Computed values

At the rev-vdW-DF2//r2SCAN+rVV10 level, the reaction O-H* + HfCp(OMe)3 → O-Hf(OMe)3* + CpH (HfCp(OMe)3 = (cyclopentadienyl)trimethoxohafnium) on native oxide of Co metal (wurtzite CoO(0001) model, 5.7 bridging OH groups per nm²) (1.40 nm² cell) (remark: not checked against measurements; other bonds change too; this method nearly closes the oxide's gap) shows a reaction energy before product desorption, relative to the separated reactants of -1.86 eV, a ΔE, separated reactants → separated products of -1.46 eV and a gaseous product desorption energy of 0.41 eV.
At the HSE06 on r2SCAN geometries level, an O atom (bonded to 1 In, 1 Ga and 2 Zn; to 1 In, 1 Ga and 1 Zn without the defect; 3.28 Å from the defect) at an O vacancy holding one H (charge -1; as H on metal; the missing O was bonded to 3 In and 1 Ga; nearest metals Ga at 1.6 Å, In at 2.2 Å, In at 2.4 Å, In at 2.5 Å and Ga at 3.4 Å) in a-InGaZnO (In:Ga:Zn = 2:1:2) (remark: such values missed their lab check; a learned potential made the glass; the structure isn't a minimum in HSE06; it may ionize in a larger cell; metals trap two of the electrons, and in HSE06 such forms are almost never as stable as charge +1) shows a ¹⁷O QCC (C_Q) of 3.68 MHz.